DFT-PBEsol predicts that Rb2KNaPb4Sb4 (space group Cm) has an avg. distance from K to its 7 NNs of 3.532 angstrom and an avg. distance from Na to its 7 NNs of 3.468 angstrom.